DFT results

Q: What does PW6B95-D3(BJ)//ωB97X-D3(BJ) give for gaseous Co(CH3NC(CH2)NCH3)(Me-amd) (Me-amd: N,N'-dimethylacetamidinate) (remark: the singlet is spin-contaminated, so the true gap may be twice this; a ground state's spin is unsure)?
A: The energy of the singlet relative to the quintet is 11.4 kJ/mol.